DFT results

Calculations on a C atom (in C6H18HfN3; bonded to 3 H and N; one of 6 alike) of the adsorbed product of the step O-H* + Hf(NMe2)4 → O-Hf(NMe2)3* + HNMe2 on hydroxylated (111) surface of MgO with a bridging OH coverage of 13.1 nm⁻² (1.09 nm⁻² coverage) with PBEsol ΔSCF on r2SCAN+rVV10 geometries (remark: its lab check passed, but had no case like this; the product may have lower forms) yield a C 1s core ionization energy (relative to the vacuum level of the surface with no adsorbate, calibrated using one experimental peak) of 288.22 eV.

With rev-vdW-DF2 on r2SCAN+rVV10 geometries, we obtain for single Nb atom on freestanding pristine monolayer 1T-HfS2 (remark: not checked against measurements) a trans-sheet penetration energy barrier measured from the as-landed position of 2.69 eV.

With DFT (PBEsol), we obtain for H_i in cubic Sc2O3 (at the energy minimum of the migration path) (remark: not checked against measurements) a ΔV_rel (q = +1, EF = EV) of 2.4 Å³ and a relaxation volume at charge +1, Fermi level at the bottom of the conduction band of 3.4 Å³.

Calculations on an O atom (neighbours Ga at 1.84 Å (which has 4 O), Ga at 1.88 Å (5 O), Ga at 2.07 Å (5 O)) in amorphous In-Ga oxide (In:Ga = 1:5) (defect-free, quenched sample 1) with LAK ΔSCF on r2SCAN geometries (remark: not checked against measurements; a learned potential made the glass) yield an O 1s core-level shift (CLS) from the mean O binding energy in the pristine film of -0.57 eV.

Calculations on a Si atom (in Cl3Si; bonded to 3 Cl, and to O of the surface) of reacted SiCl4 (split into Cl3Si (on O) and Cl (on Hf)) on HfO2 (amorphous, 6.7 surface OH per nm²) (0.84 nm⁻² coverage) with r2SCAN ΔSCF on r2SCAN+rVV10 geometries (remark: its lab check passed, but had no case like this; one small patch, and a learned potential made the glass; other products may be lower) yield a Si 2p3/2 core ionization energy (relative to the vacuum level of the surface with no adsorbate, calibrated using one experimental peak) of 108.03 eV.

With PBEsol on r2SCAN+rVV10 geometries, we obtain for a free-standing (110) film of 5 cation layers cut from α-PbO2-type (Pbcn) TiO2 (indexed on a 4.5 × 5.5 × 4.9 Å cell, bare) (remark: not checked against measurements) a specific surface energy (mean of both faces) of 1.04 J m⁻² and an unsigned vacuum potential jump ΔV_vac between opposite faces of 0.02 eV.

With DFT (LDA), we obtain for hexagonal wurtzite GaN with a cation-site Mg fraction of 4.17% and an anion-site O fraction of 4.17% (fully relaxed, one Ga46Mg2N46O2 SQS, uniform switching through the layered hexagonal (P6_3/mmc) structure) a half of the polarisation reversal 2P_s along the c-axis of 133.2 μC cm⁻².

Calculations on an O atom (bonded to Ru, and to N of the surface) of intact adsorbed RuO4 on NH2/NH-terminated a-Si3N4 (4.3 NH2 nm⁻², 4.3 NH nm⁻²) (0.86 nm⁻² coverage) with HSE06 ΔSCF on r2SCAN+rVV10 geometries (remark: not checked against measurements; one small patch, and a learned potential made the glass; the surface is metastable, as it has a lower form; a bond of the surface opens; less sure, as electrons probably drifted into a level that the hole pulls down) yield an EB(O 1s) − EB(O 1s, O bonded to Ru in RuO4 gas) of -3.16 eV.

With DD-RSH-CAM, we obtain for interstitial O in diamond-cubic Ge (Fd-3m) a minimum O–Ge interatomic distance in charge state 0 of 1.74 angstrom.

With RPBE//rev-vdW-DF2, we obtain for the reaction HCl* → Cl* + H* on Si-terminated CoSi2(111) a barrier height from the adsorbed reactant to the transition state of 0.37 eV and a transition-state energy referenced to the vapor-phase reactant of 0.37 eV.

Calculations on the gas-phase dissociative ionization e⁻ + Co(CO)2(NO) → Co(CO)(NO) + CO⁺ + 2 e⁻ with ωB97M-V//ωB97X-D3(BJ) (remark: not checked against measurements; spin-contaminated) yield a thermodynamic threshold (T = 0 K) of 15.43 eV.

With hybrid DFT (HSE06), we obtain for Cu_C in C (Fd-3m, #227) (net magnetization 2 μB (q = +1), 3 μB (q = 0)) (remark: the spin is unsure) a configuration-coordinate difference ΔQ between the q = +1 and q = 0 equilibrium geometries of 0.85 amu^½ Å and a largest atomic displacement between the +1 and 0 charge states of 0.09 angstrom.